Q: What does BLYP give for VGe2 (P6222) (remark: doubtful: it includes the strain energy of another functional's geometry)?
A: The heat of formation is 0.2 eV per atom.

Task: estimate the PBEsol result for AuAg (Imma).
Answer: heat of formation -0.1 eV per atom
Measurements on Ag0.5Au0.5 (alloy, Fm-3m) find a formation enthalpy of -0.95 kcal/mol (solid solution).